HSE06+D3(BJ)-ATM gives N2OTiZr [Cc, #9] a calculated widest band gap in the vicinity of the Fermi level of 2.756 eV and a calculated HOMO-LUMO gap of 2.756 eV.
AM05 gives a (100)-oriented surface of ordered Hf0.5Zr0.5O2 [P21, #4] (10.1 Å thin film) a surface energy per unit area of 1.8 J m⁻².